According to r2SCAN+rVV10, CaAs2P [P-1] has a magnetic moment of 0.00 μB/atom.
According to r2SCAN+rVV10, NaAlSe2 [I4/mcm] has a magnetic moment of 0.00 μB/atom.
At the r2SCAN level, Zr2Te [P63/mmc] shows a magnetic moment of 0.00 μB/atom.
According to r2SCANh, Ba8Nb15AsO48 [Cm] has a magnetic moment of 0.00 μB/atom.